First-principles data

## Ga2PdRh2 (space group #127)
r2SCAN results
E_form: -0.55 eV per atom

## MoS3Ti (space group #11)
r2SCAN results
E_form: -1.23 eV per atom

## Ca2YZn9 (space group #166)
r2SCAN results
E_form: -0.31 eV per atom

## Al12Fe7 (space group #2)
r2SCAN results
E_form: -0.23 eV per atom

## In4Ni2Y5 (space group #55)
r2SCAN results
E_form: -0.60 eV per atom

## CaNSr (space group #11)
r2SCAN+rVV10 results
E_form: -0.82 eV per atom

## C2Cl3Gd4 (space group #62)
r2SCAN results
E_form: -1.54 eV per atom

## Na2Ag2CaBr6 (space group C2/m)
r2SCAN+rVV10 results
E_form: -1.42 eV per atom

## SrPd2Bi2 (space group P21/m)
r2SCAN+rVV10 results
E_form: -0.64 eV per atom

## As8Cu5La4 (space group #38)
r2SCAN results
E_form: -0.93 eV per atom

## BeBiCl6Cs (space group #143)
r2SCAN+rVV10 results
E_form: -1.61 eV per atom

## La2MgGeN (space group P4/mmm)
r2SCAN results
E_form: -0.94 eV per atom